Calculations on interstitial tungsten ($\mathrm{W_{i}}$) in alpha-Ge with r²SCAN with HSE06 band edges (remark: an unsure finite-size correction; a lower state may be missing; spin-orbit coupling matters here, and is left out; less sure for a partly filled d or f shell; this method missed its lab check) yield a (+/0) level relative to the valence band maximum of 0.45 eV and a (+/0) level's depth below the conduction band minimum of 0.31 eV.

Calculations on the reaction C4H10N* + H2 → BuNH2 + H* at a full inhibitor layer of butylamine (bound by BuNH2 → C4H10N* + ½ H2; 6.1 per nm²) on bare copper(111) (at a gas pressure of 10 Pa, in a 1.48 nm² simulation cell) with transition-state theory on optB88-vdW//r²SCAN+rVV10 (remark: r2SCAN+rVV10 missed its lab check on layers' densities and losses; with estimated vibrations) yield an activation energy from the local Arrhenius slope for gaseous product desorption at 250 °C of 0.95 eV and a common logarithm of k$_{des}$ in s⁻¹ for the volatile product at 250 °C of 9.2.